r2SCAN predicts that BeZnTe$_{2}$ in P$\bar{4}$m2, tetragonal (-0.8% uniaxial strain along [110]) has a volume of 25.5 Å^3/atom.